Calculated properties

PrGa (space group Cmcm, #63); DFT (r2SCAN); local magnetic moment on Pr excluding 4f moments: 0.09 Bohr magnetons
Cs2RbCr2Cl7 (space group I4/mmm); r²SCAN+U+rVV10; cesium 5p occupation number per atom: 6.0; cesium 5p band centre (filled states only, Fermi level at zero): -8.78 eV; rubidium 4p occupation number per atom: 6.0; rubidium 4p band centre (filled states only, Fermi level at zero): -11.19 eV; chromium 3d occupation number per atom: 4.6; chromium 3d band centre (filled states only, Fermi level at zero): -2.55 eV
Ba₂Pd₁₂As₇ (space group P3̄, #147); DFT (r2SCAN); barium 5p occupation number per atom: 6.0; barium 5p band centre (filled states only, Fermi level at zero): -13.21 eV; palladium 4d occupation number per atom: 9.3; palladium 4d band centre (filled states only, Fermi level at zero): -3.18 eV; arsenic 4s occupation number per atom: 1.7; arsenic 4s band centre (filled states only, Fermi level at zero): -11.56 eV
Ti₂GeC (space group R3̄m, #166); DFT (r2SCAN); bare intraband plasma frequency ħω_p: 4.58 eV; lowest bare plasma energy over all polarisations: 3.75 eV; energy of the lowest plasmon mode: 17.02 eV; αs (opaque sample): 46 %; daylight transmission at 10 nm thickness: 23 %; width of the energy range where the principal components of Re ε differ in sign: 0.00 eV
Bi₂(O₂)F₆ (space group P2₁/c, #14); DFT (r2SCAN); magnitude of e²qQ/h at the O site: 8.71 MHz; highest nuclear quadrupole resonance frequency of oxygen: 2.61 MHz
K₃VO₂(SO₄)₂ (space group P2₁, #4); DFT (r2SCAN); mean Bader atomic volume of potassium: 20.1 Å3; mean Bader atomic volume of vanadium: 7.0 Å3; mean Bader atomic volume of sulfur: 3.6 Å3; mean Bader atomic volume of oxygen: 17.5 Å3
Na₃YBi₂Se₆ (space group C2/m, #12); hybrid DFT (HSE06); calculated band gap: 2.4 eV
Co₅Pt (space group Cmmm, #65); DFT (r2SCAN); Re εr at 633 nm wavelength: -10; dielectric loss factor ε″ at 633 nm wavelength: 22
Rb₃GdBr₂Cl₄ (space group C2, #5); r²SCAN+rVV10; EFG Vzz (Gd): -4.36 ×10²¹ V/m²; EFG asymmetry parameter η at the Gd site: 0.13; magnitude of e²qQ/h at the Gd site: 134 MHz; highest nuclear quadrupole resonance frequency of gadolinium: 67.1 MHz; EFG Vzz (Br): 6.19 ×10²¹ V/m²; EFG asymmetry parameter η at the Br site: 0.42
Rb₄CaCd₃Br₁₂ (space group Im3̄m, #229); r²SCAN+rVV10; E(VB) − E(VB−1): 0.00 eV
Ca₂PbVCl₈ (space group P2/m, #10); r²SCAN+U+rVV10 shifted to the HSE06 gap; zero-frequency electronic refractive index: 1.82; high-frequency dielectric constant ε∞: 3.31; refractive index at 589 nm: 1.86; long-wavelength Δn: 0.060; birefringence at 589 nm: 0.066; Abbe's number: 31
TiPt5Ga (space group P4/mmm); DFT (r2SCAN); 3d-projected local density of states at the Fermi level per eV per titanium atom: 0.20; 5d-projected local density of states at the Fermi level per eV per platinum atom: 0.35; 4s-projected local density of states at the Fermi level per eV per gallium atom: 0.018; 4p-projected local density of states at the Fermi level per eV per gallium atom: 0.11
Mg₅NiAg₄ (space group P4/mmm, #123); DFT (r2SCAN); E_f: -0.2 eV atom⁻¹
Ni₂PdGe₂ (space group Pm, #6); DFT (r2SCAN); DOS at EF: 0.43 per eV per atom
NiPtBi6 (space group C2/m); r²SCAN+rVV10; DOS at EF: 0.55 per eV per atom
Sc₄AgS₂ (space group Cmcm, #63); DFT (r2SCAN); E_f: -1.3 eV atom⁻¹
MoCo₂Ru (space group Pmm2, #25); DFT (r2SCAN); atomic volume: 13 A^3/atom
Na₄EuGe₂Te₆ (space group C2, #5); r²SCAN+rVV10; conduction-band effective mass along the bc-plane normal: 0.53 m_0; me*[010]: 0.54 m_0; electron m* (∥ c): 0.97 m_0
Ba₂InBiSb (space group P2₁/m, #11); r²SCAN+rVV10; Re εr at 633 nm wavelength: 9.6; dielectric loss factor ε″ at 633 nm wavelength: 10
ordered LaGe₀.₇₅Si₀.₂₅ (space group Pmm2, #25); DFT (r2SCAN); ρλ product along the least favorable axis: 55.0 ×10⁻¹⁶ Ω m²; degree of spin polarization of the current: 2 %
Y₅SnSe₅ (space group C2/m, #12); r²SCAN+rVV10; 4d-projected local density of states at the Fermi level per eV per yttrium atom: 0.36; 5s-projected local density of states at the Fermi level per eV per tin atom: 0.001; 5p-projected local density of states at the Fermi level per eV per tin atom: 0.096; 4p-projected local density of states at the Fermi level per eV per selenium atom: 0.036
KPa(PO₄)₂ (space group P3̄, #147); DFT (r2SCAN); phosphorus 3p occupation number per atom: 1.0; occupied P 3p band center relative to the valence band maximum: -4.70 eV; oxygen 2p occupation number per atom: 4.8; occupied O 2p band center relative to the valence band maximum: -2.60 eV
NbFe₄P₂ (space group P4₂/mnm, #136); DFT (r2SCAN); reflectance (λ = 450 nm): 52 %; reflectance (λ = 550 nm): 55 %; reflectance (λ = 633 nm): 54 %; reflectance (λ = 650 nm): 54 %
C18H8CuF4N2O4 (space group P-1); r²SCAN+rVV10; K0: 18 GPa
U(PO4)(OH) (space group Cmce); r²SCAN+U; mean Bader charge on uranium atoms: 2.82 e; mean Bader charge on hydrogen atoms: 0.61 e; mean Bader charge on phosphorus atoms: 3.89 e; mean Bader charge on oxygen atoms: -1.46 e
Ti₃Zn (space group Pmmn, #59); DFT (r2SCAN); DOS at EF: 0.65 per eV per atom
CaGaAs (space group Cmcm, #63); DFT (r2SCAN); reflectance (λ = 450 nm): 45 %; reflectance (λ = 550 nm): 39 %; reflectance (λ = 633 nm): 37 %; reflectance (λ = 650 nm): 37 %
BiBr₂Cl (space group C2/m, #12); r²SCAN+rVV10; in-plane electron effective mass: 0.59 m_0; electron effective mass mn* (density of states): 1.1 m_0; Nc at 300 K: 2.8e+19 per cm³; E_CB2 − E_CB1: 0.58 eV; hole effective mass: 1.4 m_0; in-plane effective mass of holes: 1.7 m_0
YCuSnSe3 (space group Cmcm); DFT (r2SCAN); calculated minimum direct band gap: 1.51 eV; calculated Eg (with SOC): 1.17 eV
NaLi₂TlCl₆ (space group R3, #146); DFT (r2SCAN); electron effective mass m*: 1.40 m_0
Ho₆FeSb₂ (space group P6̄2m, #189); r²SCAN+rVV10; Re εr at 633 nm wavelength: 1.7; dielectric loss factor ε″ at 633 nm wavelength: 13
Ca₂GdRuO₆ (space group Pc, #7); DFT (r2SCAN); energy above the convex hull: 0.0 meV atom⁻¹; cohesive energy Ec: 5.85 eV atom⁻¹; calculated density: 5.65 g/cc